{"formula": "In4SnSb2Se", "sg": "I-42m", "case": "(101) surface", "xc": "r2SCAN+rVV10", "γ_surf [J/m^2]": 0.61}
{"formula": "Na8O18Si7", "sg": "R-3c", "xc": "HSE06 hybrid DFT", "calculated minimum vertical gap between the valence and conduction bands [eV]": 6.53}
{"formula": "hausmannite (manganese(II,III) oxide)", "xc": "PBEsol+DMFT at 600 K with no U on the anions, paramagnetic, at long wavelengths", "long-wavelength refractive index from DMFT": 2.17, "measured": "refractive index = 2.46 (tetragonal, 293 K)"}
{"formula": "LuZnGaO4", "sg": "R3m", "xc": "strained cells' levels (r2SCAN, without spin-orbit coupling)", "hole deformation potential [eV]": 1.5}
{"formula": "Ir5Ta4", "sg": "I4/mmm", "xc": "r2SCAN meta-GGA", "net magnetization [μ_B/atom]": 0.00}
{"formula": "Cu2SiS3", "sg": "P21/c", "xc": "r2SCAN meta-GGA", "bulk modulus B [GPa]": 56}
{"formula": "Y4Zr3O12", "sg": "P-1", "case": "gap: G0W0, wavelength: 450, height: 90", "xc": "r2SCAN with the gap of G0W0 from r2SCAN, with independent particles", "n_max at 450 nm": 2.02}
{"formula": "CrW7", "sg": "R-3m", "xc": "the bands' velocities (r2SCAN, with PBEsol's spin-orbit correction)", "r2SCAN plasma energy including any spin-orbit correction [eV]": 5.83}
{"formula": "O6RaTa2", "sg": "Cmcm", "xc": "r2SCAN meta-GGA", "net magnetization [μ_B/atom]": 0.00}
{"formula": "Cu2MgSiTe4", "sg": "I-42m", "xc": "strained cells' levels (r2SCAN, without spin-orbit coupling)", "hole deformation potential [eV]": 1.3}
{"formula": "teepleite (BClH4Na2O4)", "xc": "r2SCAN meta-GGA", "calculated energy band gap [eV]": 5.53}
{"formula": "As3CsSi3", "sg": "Pbam", "xc": "r2SCAN meta-GGA", "modulus of elasticity in shear [GPa]": 20, "modulus of elasticity in tension [GPa]": 49}
{"formula": "silicon monoselenide (SiSe)", "sg": "P2_1/c", "xc": "r2SCAN meta-GGA", "average volume per atom [Å^3/atom]": 25.7}
{"formula": "PdTh2 (312) surface", "sg": "I4/mcm", "xc": "r2SCAN meta-GGA", "γ_surf [J/m^2]": 1.28}
{"formula": "CsHoO2", "sg": "P63/mmc", "xc": "r2SCAN meta-GGA", "κ_lat along the a axis at 300 K from the phonon Boltzmann equation in r2SCAN [W/m·K]": 8.91, "component of the lattice thermal conductivity tensor along b at 300 K (DFT-r2SCAN, BTE) [W/m·K]": 8.91, "c-axis κ_lat at 300 K from first-principles Boltzmann transport (r²SCAN) [W/m·K]": 4.91, "r2SCAN BTE mean free path Λ50 at 50% thermal conductivity accumulation at 300 K [nm]": 22.5, "mean κ_lat at 300 K with no phonon–isotope scattering (r2SCAN phonon BTE) [W/m·K]": 7.58, "τ_4ph⁻¹/τ_tot⁻¹ for heat-carrying modes (r2SCAN-BTE, T = 300 K) [%]": 9.3}
{"formula": "TiW2Ge6", "sg": "C222", "case": "(100) surface", "xc": "r2SCAN meta-GGA", "γ_surf [J/m^2]": 1.30}